Simulation summary

cubic MoZnSr2O6, (110) plane strained biaxially by +2.25%, remaining dimensions unchanged / GGA-PBEsol / average nearest-neighbor distance: 2.113 Å / distance from oxygen to the closest atom in its first coordination shell: 1.919 Å / maximum distance from O to its first-shell neighbors: 2.118 Å
InSc2 in P63/mmc, (10-10) plane strained biaxially by -3.6%, remaining dimensions unchanged / r²SCAN / average nearest-neighbor distance: 2.910 Å / distance from indium to the closest atom in its first coordination shell: 2.849 Å / maximum distance from In to its first-shell neighbors: 3.314 Å
open-framework Si (Si24) in Cmcm, -2.25% biaxial strain in the (001) plane, other dimensions held / GGA-PBE / average nearest-neighbor distance: 2.313 Å / distance from silicon to the closest atom in its first coordination shell: 2.306 Å / maximum distance from Si to its first-shell neighbors: 2.381 Å
ordered W0.75Mo0.25S2 in Imm2, (010) plane strained biaxially by -3%, remaining dimensions unchanged / PBE+D3(BJ) / average nearest-neighbor distance: 2.386 Å / distance from molybdenum to the closest atom in its first coordination shell: 2.382 Å / maximum distance from Mo to its first-shell neighbors: 2.385 Å